First-principles data

Q: What does r2SCAN+D3(BJ) give for PN2Cl5 [P1] (remark: doubtful)?
A: The CBM effective mass is 2.98 m0.

Task: estimate the DFT (PBEsol) result for TaCs2OBr5 [I4mm] (remark: doubtful).
Answer: CBM effective mass 1.12 m0